Formula  Symmetry  Case  Theory  Result
Nb₂TiZrO₆N₂  P1̄, triclinic  -  r2SCAN  clamped-ion dielectric permittivity ε(∞) 7.34; wavenumber of the lowest optical phonon at the Γ point 116 1/cm; highest Γ-point phonon frequency including LO–TO splitting 819 1/cm
BeCuO₂  P4₂/mmc, tetragonal  temperature: 300  Boltzmann equation in the hybrid HSE06  average fractional linewidth Γ/ω at room temperature from the HSE06 phonon BTE 0.47 %; coherence fraction κC/κL at room temperature (HSE06, BTE) 0.48 %